Simulation summary

- amorphous SiO2 after drying, with 1.4 free OH/nm² and exposed, strained Si centers, N atom (bonded to 2 C and Hf, and to Si of the surface; one of 2 alike) of intact adsorbed HfCp(NMe2)3, at a coverage of 0.69/nm²: HSE06 ΔSCF on r2SCAN+rVV10 geometries (remark: not checked against measurements; one small patch, and a learned potential made the glass; the surface is metastable, as it has a lower form; partly dissociated, with a bond stretched by over 18%) core-level N 1s binding-energy shift relative to N bonded to 2 C and Hf in gaseous HfCp(NMe2)3, a mean over 3 such atoms 2.11 eV
- Al(111) (clean surface), N atom (bonded to 2 C and Hf; one of 2 alike) of intact adsorbed HfCp(NMe2)3, at a coverage of 0.91/nm²: PBEsol ΔSCF on r2SCAN+rVV10 geometries (remark: not checked against measurements; the hole is probably overscreened in this small cell; a charge-transfer final state, so the main line may lie higher) core-level N 1s binding-energy shift (relative to N bonded to 2 C and Hf in gaseous HfCp(NMe2)3, a mean over 3 such atoms, after adding the adsorbate-free surface's work function) 0.46 eV
- monoclinic HfO2(-111) hydroxylated to 2.3 bridged and 2.3 terminal OH groups/nm², N atom (in C7H12NOZr; bonded to 2 C and Zr, and to Hf of the surface) of the adsorbed product of the step O-Zr(C5H5)(NMe2)2* + H2O → O-Zr(C5H5)(NMe2)(OH)* + HNMe2 (earlier: ZrCp(NMe2)3 binds at O-H and loses NMe2 as HNMe2), at a coverage of 0.76/nm²: PBEsol ΔSCF on r2SCAN+rVV10 geometries (remark: not checked against measurements; the product may have lower forms) N 1s chemical shift relative to N bonded to 2 C and Zr in gaseous cyclopentadienyltris(dimethylamido)zirconium, averaged over 3 such atoms 0.24 eV
- hydroxylated wurtzite ZnO(10-10) with 3.0 on-top OH, 3.0 μ-OH and 3.0 H2O per square nanometre, N atom (in C4H13N2Si; bonded to 2 C and Si) of the adsorbed product of the step O-H* + SiH(NMe2)3 → O-SiH(NMe2)2* + HNMe2, at a coverage of 0.75/nm²: HSE06 ΔSCF on r2SCAN+rVV10 geometries (remark: not checked against measurements; the product may have lower forms) ΔE_B(N 1s) relative to gas-phase 3DMAS (N bound to 2 C and Si) -0.45 eV
- SiO2 on Si3N4, N atom (bonded to 1 H at 1.01 Å and 2 Si at 1.71 to 1.75 Å; 5.1 Å from the defect's centre; 2.9 Å into the amorphous Si3N4 from the other interface) at an N vacancy (charge 0; spin moment 1 μB; 5.8 Å into the amorphous Si3N4 from the interface) in a stack: PBEsol ΔSCF on HSE06 geometries (remark: atoms' shifts narrowly missed their lab check; one small model of the interface; the mean of any spin-split line; atoms move off their sites; a lower structure may be missing) defect-induced shift in the N 1s binding energy of the same atom 0.10 eV
- TiN(111) with a mixed O/OH termination (O:OH = 2:1) filling all sites of the next N layer, N atom (in C8H27HfN4; bonded to 2 C and Hf) of reacted Hf(NMe2)4 (turned into C8H27HfN4 (with H3 from the slab, on O)), at a coverage of 0.62/nm²: PBEsol ΔSCF on r2SCAN+rVV10 geometries (remark: not checked against measurements; an idealized termination; other products may be lower; the hole is probably overscreened in this small cell; a charge-transfer final state, so the main line may lie higher) vacuum-referenced N 1s binding-energy shift (work function of the adsorbate-free surface added) vs. N bonded to 2 C and Hf in gas-phase tetrakis(dimethylamino)hafnium 0.09 eV
- clean Si(100)-p(2×2) surface with asymmetric dimers, N atom (bonded to 2 C and Zr) of intact adsorbed ZrCp(NMe2)3, at a coverage of 0.85/nm²: PBEsol ΔSCF on r2SCAN+rVV10 geometries (remark: not checked against measurements; partly dissociated, with a bond stretched by over 18%) N 1s chemical shift relative to N bonded to 2 C and Zr in gaseous cyclopentadienyltris(dimethylamido)zirconium, averaged over 3 such atoms 0.33 eV
- Si0.5Ge0.5(100)-(2×1), with one H on each dimer atom, N atom (in C6H18N3Sn; bonded to 2 C and Sn; one of 3 alike) of the adsorbed product of the step Si-H* + Sn(NMe2)4 → Si-Sn(NMe2)3* + HNMe2, coverage 0.82 per nm²: HSE06 ΔSCF on r2SCAN+rVV10 geometries (remark: not checked against measurements; one random arrangement of the alloy; the product may have lower forms) N 1s XPS peak shift in binding energy, referenced to the N site bonded to 2 C and Sn in the gas-phase TDMASn precursor -1.40 eV
- cuprite (Cu2O), N_O–Zn_Cu complex, charge 0, atom: N with 3 Cu at 1.82 Å and 1 Zn at 1.83 Å, part of the defect: r2SCAN ΔSCF (remark: such values missed their lab check) ΔE_B(N 1s) relative to N_O (q = -1) 0.92 eV, initial-state contribution to the N 1s core-level shift relative to substitutional N on the O site in charge state -1 0.88 eV, final-state component of the N 1s CLS (vs. N_O with q = -1) 0.04 eV
- clean C54 TiSi2(001) surface, N atom (bonded to 2 C and Hf; one of 2 alike) of intact adsorbed Hf(NEtMe)4, at a coverage of 0.64/nm²: PBEsol ΔSCF on r2SCAN+rVV10 geometries (remark: not checked against measurements; the thin slab distorts; the surface is metastable, as it has a lower form; the hole is probably overscreened in this small cell; a charge-transfer final state, so the main line may lie higher) core-level N 1s binding-energy shift (relative to N bonded to 2 C and Hf in gaseous Hf(NEtMe)4, after adding the adsorbate-free surface's work function) -0.71 eV
- Al2O3/Al0.25Ga0.75N(0001) stack, N atom (bonded to 2 Al at 1.93 to 2.10 Å and 2 Ga at 1.93 to 1.96 Å; 3.2 Å from the defect's centre; 0.8 Å into the Al0.25Ga0.75N from the interface at the N face (000-1) of Al0.25Ga0.75N) at an N dangling bond (backed by three Al) (charge -1; 1.3 Å into the Al0.25Ga0.75N from the interface at the N face (000-1) of Al0.25Ga0.75N) in a stack: HSE06 ΔSCF (remark: atoms' shifts narrowly missed their lab check; one small model of the interface; the glass has partly ordered) ΔE_B(N 1s) with respect to the mean E_B inside the Al0.25Ga0.75N without the defect -0.73 eV
- Si3N4/Si(001) stack, N atom (bonded to 2 Si at 1.63 to 1.65 Å with an angle of 133°; 2.9 Å from the defect's centre; 0.3 Å into the amorphous Si3N4 from the interface) at interstitial H (charge +1; 2.2 Å into the Si from the interface) in a stack: PBEsol ΔSCF on HSE06 geometries (remark: atoms' shifts narrowly missed their lab check; one small model of the interface) defect-induced shift in the N 1s binding energy of the same atom 0.67 eV, initial-state N 1s binding energy shift relative to the same atom in the defect-free structure 0.64 eV, N 1s chemical shift due to final-state effects, relative to the same atom in the defect-free system 0.03 eV
- sandwich of non-crystalline SiO2 between TaN(001) slabs (oxygen content raised by 4.0 atoms per nm²), N atom (bonded to 6 Ta at 2.19 to 2.32 Å; 3.2 Å from the defect's centre; 2.2 Å into the electrode from the electrode's outer plane) at an N vacancy (4.4 Å into the electrode from the electrode's outer plane) in a stack: r2SCAN ΔSCF (remark: atoms' shifts narrowly missed their lab check; one small model of the interface) defect-induced shift in the N 1s binding energy of the same atom -0.58 eV
- Al2O3/GaN(0001) stack, N atom (bonded to 1 N at 1.26 Å and 2 Ga at 2.01 to 2.11 Å; 1.6 Å from the defect's centre; 4.6 Å into the GaN from the interface at the Ga face (0001) of GaN) at a Ga vacancy (charge +3; 6.1 Å into the GaN from the interface at the Ga face (0001) of GaN) in a stack: HSE06 ΔSCF (remark: atoms' shifts narrowly missed their lab check; one small model of the interface; the glass has partly ordered; atoms move off their sites) defect-induced shift in the N 1s binding energy of the same atom 2.84 eV
- clean (100) facet of the cubic polymorph of TaN (distorted structure), N atom (bonded to 2 C and Sn; N-C 1.43 to 1.44 Å, N-Sn 2.13 Å) of intact adsorbed Sn(NMe2)4, at a coverage of 0.65/nm²: RPBE ΔSCF on r2SCAN+rVV10 geometries (remark: not checked against measurements; the thin slab distorts; the surface is metastable, as it has a lower form; the slab is probably too thin, so it may be 0.4 eV off; at best metastable, as a reacted form is lower) Fermi-referenced nitrogen 1s binding energy plus the adsorbate-free surface's work function, minus the 1s binding energy of nitrogen bonded to 2 C and Sn in gaseous Sn(NMe2)4 -1.44 eV
- β-Si3N4 (0001) facet functionalized with NH2 at 6.0/nm² and NH at 6.0/nm², N atom (in BClH3N2; bonded to H, B and N) of the adsorbed product of the step N-BCl2* + N2H4 → N-BCl(NHNH2)* + HCl (earlier: BCl3 binds at N-H and loses Cl as HCl), at a coverage of 0.67/nm²: PBEsol ΔSCF on r2SCAN+rVV10 geometries (remark: not checked against measurements; the product may have lower forms) ΔBE(N 1s) vs. N bonded to 2 H and N in N2H4(g) -2.52 eV